Simulation summary

With r2SCAN, we obtain for the (31-1) surface of Ti2V2C3 (C2/m) (ending in V over Ti2C3) a surface energy of 2.13 J/m2.
With r2SCAN, we obtain for a dilute V solute in CaNi4Sn2 (I4/mcm) (remark: it replaces Sn; with a chemical potential of -0.72 eV for the replaced atom) a heat of solution from its element of 0.11 eV.
With r2SCAN+U, we obtain for the (10-4) surface of Mn3(AsO4)2 (P21/c) (ending in half a plane of O over half a plane of O and O) a filled surface states above valence top of 0.21 eV and a tensile surface stress averaged over directions of 1.8 N/m.
Calculations on Se on Al's site in Al2GeSe (I-42d) with DD-RSH-CAM yield a transition level above valence band (+1/0) of 0.36 eV, a transition level below conduction band (+1/0) of 1.53 eV, a transition level above valence band (0/-1) of 0.86 eV and a transition level below conduction band (0/-1) of 1.03 eV.
Calculations on the (111) surface of Heusler Ru2MnSn (terminated by Ru over Sn and, on the other side, terminated by Mn over Ru) with r2SCAN yield a mean surface energy of 2.43 J/m² and a mean tensile surface stress averaged over directions of 0.3 N/m.
Calculations on the (11-22) surface of hexagonal Ba(ClO4)2·3H2O (P63/m, no. 176) (terminated by O over a half-occupied layer of H and 2 O, from the bulk band edges) with r2SCAN yield an electron affinity of 1.74 eV.
With r2SCAN, we obtain for the (100) surface of tetragonal Y3ScAg4 (P4/mmm, no. 123) (terminated by a half-occupied layer of Ag over Y3Sc) a tensile surface stress averaged over directions of 0.9 N/m.
Calculations on the Pm_{Sr} defect in monoclinic SrMgP3O2N5 (P21/c, no. 14) with r2SCAN with HSE06 band edges (remark: 4f levels left out) yield a transition level above valence band (+1/0) of 4.35 eV, a transition level below conduction band (+1/0) of 1.26 eV, a transition level above valence band (-2/-3) of 5.48 eV and a transition level below conduction band (-2/-3) of 0.14 eV.
With r2SCAN, we obtain for the (11-20) surface of phenakite-type Li2MoO4 (terminated by O over 2 O, from the bulk band edges) an ionization energy of 8.64 eV.
With r2SCAN, we obtain for the (20-1) surface of monoclinic Sr3Ge2N2 (P21/m, no. 11) (terminated by Sr over Sr and Ge) a tensile surface stress averaged over directions of 0.3 N/m.
With HSE06, we obtain for the (101) surface of tetragonal HfGeO4 (I41/a, no. 88) (terminated by O over Ge, from the bulk band edges) an electron affinity of 2.87 eV.
With r2SCAN+rVV10 with HSE06 band edges, we obtain for F vacancy in Nb2OF8 (P2/c) (site 4g at 0.46 0.1 0.08) an emission width at 300 K (hole capture at charge 0) of 0.56 eV.